Task: estimate the r2SCAN result for the PrFeGe₂ (100) surface (P-1, triclinic).
Answer: surface energy per unit area 0.90 J/m^2

Task: estimate the r2SCAN result for the LaPd₅Hg₄ (010) surface (Cmmm, orthorhombic).
Answer: surface energy per unit area 0.41 J/m^2

Task: estimate the r2SCAN result for the BeCoRhO₄ (101) surface (P4₁22, tetragonal) (NM calculation).
Answer: surface energy per unit area 1.83 J/m^2

Task: estimate the r2SCAN result for the Ti₄NiAg₄ (001) surface (I4/mmm, tetragonal).
Answer: surface energy per unit area 0.99 J/m^2